Computed values

CoMo7 in Im-3m, #229 was studied in PET-OMat-S (machine-learned potential), where its energy of formation equals 0.10 eV/atom. Within PBEsol, PbNa2I4 in Imma, #74 is found to have an energy of formation of -1.11 eV/atom. Within HSE06, Cd2MgTe3 in Cc, #9 is found to have an energy of formation of -0.73 eV/atom. CdBa2SeO6 in Fm-3m, #225 was studied in r2SCAN, where its energy of formation equals -1.95 eV/atom. NbTa2C3 in Cmmm, #65 was studied in PBEsol, where its energy of formation equals -0.67 eV/atom. Within HSE06, Fe2TaB in Cmcm, #63 (remark: doubtful) is found to have an energy of formation of -0.25 eV/atom. Within r2SCAN, barium vanadium sulfide in Pm-3m, #221 is found to have an energy of formation of -1.52 eV/atom. Within LDA, NiPt2Rh3 in P3m1, #156 (remark: not the ground state; doubtful: it includes the strain energy of another functional's geometry) is found to have an energy of formation of 0.10 eV/atom. Within HSE06, Pt3ZrSr2Sb4 in P-4m2, #115 is found to have an energy of formation of -0.93 eV/atom. ReLi3H6 in Fm-3m, #225 was studied in PBEsol, where its energy of formation equals -0.08 eV/atom. InScY2Na4S8 in C2/m, #12 was studied in r2SCAN, where its energy of formation equals -1.85 eV/atom. Within PBEsol, AgCuIn2Te4 in I-4 is found to have an energy of formation of -0.22 eV/atom. ZrPd8 in I4/mmm was studied in MS-B86bl, where its energy of formation equals -0.44 eV/atom. Within r2SCAN, Mg2Au2Ca3Sb4 in P-3m1, #164 is found to have an energy of formation of -0.90 eV/atom. Within MACE-MPA-0 (machine-learned potential), Ir2CoFe13 in P4/mmm, #123 is found to have an energy of formation of -0.02 eV/atom. TiCdCl6 in R-3, #148 was studied in r2SCAN, where its energy of formation equals -1.58 eV/atom.